| Crystal | Symmetry | Case | Method | Result |
|---|---|---|---|---|
| molybdenum rhenium sulfide Mo7ReS16 | Amm2, orthorhombic | - | HSE06 | calculated band gap 0.50 eV |
| Zn27O26S | F-43m | - | HSE06 | density 5.59 g/cm³; energy above competing phases 28 meV/atom |
| Pd4Al3Si | R3 | - | r2SCAN | volume 14.2 Å³/atom |
| La6Rh3Pd | P21/m | - | r2SCAN+rVV10 | volume 28.5 Å³/atom |
| Mg$_{2}$TeO$_{5}$ | #15 | - | r2SCAN | depth of the self-trapped hole's level 2.09 eV; hole self-trapping energy 0.807 eV |
| D023 Pd$_{3}$In | - | - | r2SCAN | shear modulus 54 GPa; Young's modulus 145 GPa |
| Mg3ZnTe4 | I-42m | (001) surface | r2SCAN | surface energy 0.53 J/m2 |
| Cd$_{3}$BeTe$_{4}$(102) surface | #121 | - | r2SCAN+rVV10 | ionization potential 5.54 eV |